Simulation summary

Ru3RhAl4 (I4/mmm), (100) surface plane, 8.4 Å film
functional: HISS
computed band-gap energy: 0.00 eV

TaMoS2Se2, I replacing S (next to 2 Mo and 1 Ta) in a sheet, 1 in 12
functional: r2SCAN
ΔE_sub: 0.42 eV

Ba2Pt4Cu5Au (Cmmm)
functional: PET-OMAD-S (machine-learned potential)
ΔE_f: -0.26 eV per atom

nickel (Ni), substitutional Cr impurity, 1 in 27
functional: r²SCAN+rVV10
remark: doubtful
total spin magnetic moment of the cell: 20.74 μ_B

Li2NbVSe4 (P-6m2), (11-20) surface plane, 3.4 Å film
functional: PBEsol+SOC
surface energy: 0.98 J/m²

ordered Mg0.125Cd0.875O (P3m1), Cu replacing Cd (site 1 of 3), 14.3% Cu
functional: SCAN
total spin magnetic moment of the cell: 1.025 μ_B
largest single-site spin moment (m_max): 0.717 μ_B

MnFe6Pt2Ni (P4mm), Co replacing Fe (next to 8 Fe and 4 Ni), 16.7% Co
functional: LDA
D(E) averaged from about 0.4 eV below to about 0.4 eV above E_F: 1.252 states/eV per atom
spin polarization near E_F: -21.97 %
total spin magnetic moment of the cell: 14.3 μ_B
largest single-site spin moment (m_max): 2.685 μ_B

MnNi3Se4 (P-43m)
functional: r2SCAN
volume: 18.9 A^3/atom

Zr3PdPtNiAl3 (P-6)
functional: r2SCAN
volume: 17.1 A^3/atom

rhombohedral Ba2BiTaO6, Ag replacing Bi, 1 in 4
functional: BLYP
remark: doubtful: it includes the strain energy of another functional's geometry
ΔE_sub: 3.21 eV

cadmium selenide (CdSe), (10-10)-cut slab, about 11 Å thick
functional: HSE06@PBE
electron affinity: 4.28 eV

MgCd3S2Se2 (Amm2), neutral Se-on-S antisite (next to 4 Cd), 32-atom cell, from the pure elements
functional: HSE06
formation energy E_f: 0.08 eV